Q: What does ωB97M-V/SMD//B3LYP-D4 give for the second transition state in the aqueous cleavage of the Zn-Se bond of Zn(OH)(H2O)2-SeH (a cluster model of ZnSe) by HCl (3 further explicit waters, etchant at 1 mol/L, its parts already together, a path on which the metal first binds the new group; at this point: Zn-Se breaks)?
A: The Zn-Se Wiberg bond order (bond to the leaving group) is 0.06, the intrinsic atomic orbital charge on the central Zn is 1.50 e and the intrinsic atomic orbital charge on the leaving Se is -0.87 e.